LiMnCl4 (space group P-1)
functional: r2SCAN+U+rVV10
formation energy: -1.53 eV per atom

Ca3Pt4Al4 (space group I-43m)
functional: r2SCAN
formation energy: -1.00 eV per atom

Rb3CeAc3O8 (space group R-3m)
functional: r2SCAN
field gradient Vzz (Rb): -6.97 ×10²¹ V/m²
field gradient's asymmetry (Rb): 0.04
quadrupole coupling size (Rb): 22.5 MHz
highest NQR line (Rb): 11.3 MHz
field gradient Vzz (Ce): 23.7 ×10²¹ V/m²
field gradient's asymmetry (Ce): 0.00

Y$_4$Ru$_3$Pt (space group Pmmm)
functional: r2SCAN
resistivity times mean free path along worst axis: 13.7 ×10⁻¹⁶ Ω m²